Task: estimate the r²SCAN with HSE06 band edges result for WSi₂ deposited on CdS(10-10) (remark: this method failed a lab check: a barrier's change between two contacts on one III–V crystal; this method failed a lab check: a barrier's change between two nitrides or other such compounds on Si or Ge).
Answer: electron barrier 0.203 eV and hole barrier 1.96 eV

Task: estimate the r²SCAN with HSE06 band edges result for Ni₂Si deposited on ZnS(110) (remark: this method failed a lab check: a barrier's change between two contacts on one III–V crystal; this method failed a lab check: a barrier's change between two nitrides or other such compounds on Si or Ge).
Answer: electron barrier 1.27 eV and hole barrier 2.09 eV

Task: estimate the r²SCAN with hybrid band edges result for amorphous Si2Ta2O9 on 4H-SiC (remark: a learned potential made the glass; this method failed a lab check: barrier for electrons).
Answer: electron barrier 1.04 eV

Q: What does r²SCAN+rVV10 with HSE06 band edges give for Re(0001) [P6₃/mmc] on a BiNbO₄(010) [Pnna] substrate (remark: this method failed a lab check: a barrier's change between two metals on one substrate)?
A: The electron barrier is 1.34 eV and the hole barrier is 2.80 eV.

Task: estimate the r²SCAN+rVV10 with HSE06 band edges result for Co(10-11) [P6₃/mmc] on an Al₄CO₄(110) [Cmc2₁] substrate (remark: this method failed a lab check: a barrier's change between two metals on one substrate).
Answer: electron barrier 2.44 eV and hole barrier 2.77 eV

Task: estimate the r²SCAN+rVV10 with HSE06 band edges result for Pd(111) in contact with SrO(001) (rock salt structure).
Answer: electron barrier 2.97 eV

Task: estimate the r²SCAN+rVV10 with HSE06 band edges result for TaP(101) [I4₁md] on a LuPO₄(100) [I4₁/amd] substrate (remark: this method failed a lab check: a barrier's change between two metals on one substrate).
Answer: electron barrier 3.54 eV and hole barrier 4.75 eV

Task: estimate the r²SCAN with HSE06 band edges result for Au deposited on Cd₂SeTe(001) (remark: this method failed a lab check: a barrier's change between two contacts on one III–V crystal; this method failed a lab check: a barrier's change between two nitrides or other such compounds on Si or Ge).
Answer: electron barrier 0.214 eV and hole barrier 0.883 eV

Q: What does r²SCAN+rVV10 with HSE06 band edges give for NbN(100) [Fm-3m] on a PbCl₂(001) [Pnma] substrate, lattice match 3 (remark: this method failed a lab check: a barrier's change between two metals on one substrate)?
A: The electron barrier is 0.586 eV and the hole barrier is 3.67 eV.

Q: What does r²SCAN+rVV10 with HSE06 band edges give for Al(111) [Fm-3m] on a LuNbO₄(22-1) [C2/c] substrate, lattice match 3 (remark: this method failed a lab check: a barrier's change between two metals on one substrate)?
A: The electron barrier is 0.690 eV and the hole barrier is 4.51 eV.

Q: What does r²SCAN+rVV10 with HSE06 band edges give for MgPd(110) [Pm-3m] on a SrSiO₃(11-1) [C2/c] substrate (remark: this method failed a lab check: a barrier's change between two metals on one substrate)?
A: The electron barrier is 1.58 eV and the hole barrier is 4.87 eV.

Q: What does r²SCAN+rVV10 with HSE06 band edges give for Fd-3m LaRu2(111) on P63/mmc MoS2(0001) (remark: this method failed a lab check: a barrier's change between two metals on one substrate)?
A: The electron barrier is 0.411 eV and the hole barrier is 1.04 eV.

Q: What does r²SCAN+rVV10 with HSE06 band edges give for Im-3m Na(111) on Pn-3m Cu2O(111) (remark: this method failed a lab check: a barrier's change between two metals on one substrate)?
A: The electron barrier is 0.420 eV and the hole barrier is 1.53 eV.

Q: What does r²SCAN+rVV10 with HSE06 band edges give for Im-3m Li(110) on P2/c ZnWO4(010) (remark: this method failed a lab check: a barrier's change between two metals on one substrate)?
A: The electron barrier is 0.350 eV and the hole barrier is 4.00 eV.

Task: estimate the r²SCAN+rVV10 with HSE06 band edges result for ZrRu(100) [Pm-3m] on a HfZrO₄(110) [P-1] [baddeleyite (110)] substrate, lattice match 3 (remark: this method failed a lab check: a barrier's change between two metals on one substrate).
Answer: electron barrier 0.687 eV and hole barrier 4.68 eV

Q: What does r²SCAN with hybrid band edges give for amorphous Hf0.8In0.2O1.9 on GaN (remark: a learned potential made the glass; this method failed a lab check: barrier for electrons)?
A: The electron barrier is 0.643 eV.

Q: What does r²SCAN+rVV10 with HSE06 band edges give for Cu(001) in contact with HfO₂(−111) (baddeleyite structure)?
A: The electron barrier is 1.94 eV.

Q: What does r²SCAN+rVV10 with HSE06 band edges give for PdCoO₂(0001) [R-3m] on a GeO₂(10-11) [P3₁21] substrate (remark: this method failed a lab check: a barrier's change between two metals on one substrate)?
A: The electron barrier is 1.08 eV and the hole barrier is 4.35 eV.

Q: What does r²SCAN+rVV10 with HSE06 band edges give for YGa₂(10-11) [P6/mmm] on a MgAs₄(101) [P4₁2₁2] substrate (remark: this method failed a lab check: a barrier's change between two metals on one substrate)?
A: The electron barrier is 0.659 eV and the hole barrier is 0.744 eV.

Task: estimate the r²SCAN with hybrid band edges result for an a-Ti₀.₅Zr₀.₅O₁.₄₅N₀.₃₆ gate dielectric on 4H-SiC (remark: a learned potential made the glass; this method failed a lab check: barrier for electrons).
Answer: electron barrier -0.423 eV

Q: What does r²SCAN with HSE06 band edges give for NiGe deposited on AlGaSb₂(001) (remark: this method failed a lab check: a barrier's change between two contacts on one III–V crystal; this method failed a lab check: a barrier's change between two nitrides or other such compounds on Si or Ge)?
A: The electron barrier is 0.462 eV and the hole barrier is 0.386 eV.

Task: estimate the r²SCAN+rVV10 with HSE06 band edges result for Fm-3m Pd(100) on I4/mmm Sr2ZnN2(001) (remark: this method failed a lab check: a barrier's change between two metals on one substrate).
Answer: electron barrier 0.970 eV and hole barrier 0.650 eV

Q: What does r²SCAN+rVV10 with HSE06 band edges give for Co(100) [Fm-3m] on an AlP(100) [F-43m] substrate (remark: this method failed a lab check: a barrier's change between two metals on one substrate)?
A: The electron barrier is 1.31 eV and the hole barrier is 0.955 eV.

Task: estimate the r²SCAN+rVV10 with HSE06 band edges result for Mg(0001) [P6₃/mmc] on a Mg₂Sn(111) [Fm-3m] substrate (remark: this method failed a lab check: a barrier's change between two metals on one substrate).
Answer: electron barrier 0.152 eV and hole barrier -0.111 eV

Task: estimate the r²SCAN+rVV10 with HSE06 band edges result for Mo(110) [Im-3m] on a SrMg₂Sb₂(0001) [P-3m1] substrate (remark: this method failed a lab check: a barrier's change between two metals on one substrate).
Answer: electron barrier 0.112 eV and hole barrier 1.18 eV

Task: estimate the r²SCAN+rVV10 with HSE06 band edges result for PdAs₂(100) [Pa-3] on a CaSe(100) [Fm-3m] substrate (remark: this method failed a lab check: a barrier's change between two metals on one substrate).
Answer: electron barrier 2.30 eV and hole barrier 0.547 eV

Task: estimate the r²SCAN+rVV10 with HSE06 band edges result for TaN(10-10) [P-6m2] on a ZrO₂(110) [P2₁/c] substrate (remark: this method failed a lab check: a barrier's change between two metals on one substrate).
Answer: electron barrier 1.56 eV and hole barrier 3.64 eV

Task: estimate the r²SCAN+rVV10 with HSE06 band edges result for Y(0001) in contact with CaF₂(110) (fluorite structure).
Answer: electron barrier 2.30 eV

Q: What does r²SCAN+rVV10 with HSE06 band edges give for VIr₃(100) [Pm-3m] on a FeAs₂(101) [Pnnm] substrate (remark: this method failed a lab check: a barrier's change between two metals on one substrate)?
A: The electron barrier is 0.578 eV and the hole barrier is 0.745 eV.

Q: What does r²SCAN+rVV10 with HSE06 band edges give for Pt(111) [Fm-3m] on a MoS₂(0001) [P6₃/mmc] substrate (remark: this method failed a lab check: a barrier's change between two metals on one substrate)?
A: The electron barrier is 0.836 eV and the hole barrier is 0.610 eV.
In experiments on Pt on MoS2, the Schottky barrier for electrons is 230 meV, or 0.23 eV (few-layer, n-type, at flatband voltage, approximate, temperature-dependent transistor measurements).

Task: estimate the r²SCAN+rVV10 with HSE06 band edges result for RuAl(110) in contact with ZrO₂(001) (tetragonal zirconia structure).
Answer: electron barrier 1.40 eV

Task: estimate the r²SCAN+rVV10 with HSE06 band edges result for PrMg(111) [Pm-3m] on a La₄Ti₃O₁₂(0001) [R-3] substrate (remark: this method failed a lab check: a barrier's change between two metals on one substrate; 4f levels left out).
Answer: electron barrier 0.305 eV and hole barrier 4.19 eV